[hybrid DFT (HSE06)] monoclinic AgGeSiAs3 [#8]: calculated density = 5.19 g cm⁻³, decomposition energy (negative if stable) = 74 meV atom⁻¹
[DFT (r2SCAN)] trigonal Zr6CO2(10-10) [#162]: work function = 3.08 eV